- SiGe(110)/Zr2Ni interface: DFT (r2SCAN) interfacial energy per unit area (γ_int) -0.43 J/m²
- β-Ga2O3(100)/HfSi2 interface: DFT (r2SCAN) interfacial energy per unit area (γ_int) -0.46 J/m²
- TaNi3 on β-Ga2O3(100): DFT (r2SCAN) interfacial energy per unit area (γ_int) 1.77 J/m²
- GaP(001)/Ti3Cu4 interface: DFT (r2SCAN) interfacial energy per unit area (γ_int) -0.41 J/m²
- CdS(10-10)/MoNi4 interface: DFT (r2SCAN) interfacial energy per unit area (γ_int) 0.89 J/m²
- GaN(0001)/IrGe interface: DFT (r2SCAN) interfacial energy per unit area (γ_int) 1.56 J/m²
- ZnO(0001)/NiGa interface: DFT (r2SCAN) interfacial energy per unit area (γ_int) 1.12 J/m²
- CdSe(10-10)/K interface: DFT (r2SCAN) interfacial energy per unit area (γ_int) -2.37 J/m²
- C49-TiSi2 on Si(001), with segregated O: DFT (r2SCAN) interfacial energy per unit area (γ_int) 0.64 J/m²
- AlGaN2(000-1)/Cr interface: DFT (r2SCAN) interfacial energy per unit area (γ_int) 1.64 J/m²
- Si(110)/Y3Si5 interface, with interfacial Au: DFT (r2SCAN) interfacial energy per unit area (γ_int) 0.69 J/m²
- ZnSe(001)/Au interface: DFT (r2SCAN) interfacial energy per unit area (γ_int) 0.82 J/m²
- InAlP2(001)/RuO2 interface: DFT (r2SCAN) interfacial energy per unit area (γ_int) -3.74 J/m²
- AlGaAs2(110)/Tl interface: DFT (r2SCAN) interfacial energy per unit area (γ_int) 0.77 J/m²
- C49-TiSi2 on F-terminated diamond(111): DFT (r2SCAN) interfacial energy per unit area (γ_int) -4.15 J/m²
- TiIr3 on GaN(000-1): DFT (r2SCAN) interfacial energy per unit area (γ_int) 1.68 J/m²
- ZnSe(001)/La interface: DFT (r2SCAN) interfacial energy per unit area (γ_int) -4.47 J/m²
- AlGaAs2(001)/Er3Si5 interface: DFT (r2SCAN) interfacial energy per unit area (γ_int) -0.04 J/m²
- InGaAs2(110)/K interface: DFT (r2SCAN) interfacial energy per unit area (γ_int) -0.45 J/m²
- Si(110)/Ru2Si interface, with interfacial Pt: DFT (r2SCAN) interfacial energy per unit area (γ_int) -0.63 J/m²
- Si(111)/YSi interface, with interfacial C: DFT (r2SCAN) interfacial energy per unit area (γ_int) 0.99 J/m²
- AlN(0001)/Ta2B interface: DFT (r2SCAN) interfacial energy per unit area (γ_int) 3.16 J/m²
- ScIr2 on GaN(10-10): DFT (r2SCAN) interfacial energy per unit area (γ_int) 0.57 J/m²
- Si(001)/GdSi2 interface, with interfacial Zr: DFT (r2SCAN) interfacial energy per unit area (γ_int) 0.44 J/m²
- Si(001)/PtSi interface, with interfacial Sr: DFT (r2SCAN) interfacial energy per unit area (γ_int) 0.45 J/m²
- ZnSe(001)/Zr5Pb3 interface: DFT (r2SCAN) interfacial energy per unit area (γ_int) -0.21 J/m²
- 4H-SiC(0001)/HfSn interface: DFT (r2SCAN) interfacial energy per unit area (γ_int) 1.30 J/m²
- ZnS(001)/Sc interface: DFT (r2SCAN) interfacial energy per unit area (γ_int) -3.06 J/m²
- GaP(001)/Lu3Si5 interface: DFT (r2SCAN) interfacial energy per unit area (γ_int) -0.06 J/m²
- Ge(111)/WSi2 interface: DFT (r2SCAN) interfacial energy per unit area (γ_int) 1.77 J/m²
- Ni3Si on GaAs(110): DFT (r2SCAN) interfacial energy per unit area (γ_int) 1.10 J/m²
- ZnO(0001)/PdGa interface: DFT (r2SCAN) interfacial energy per unit area (γ_int) 1.47 J/m²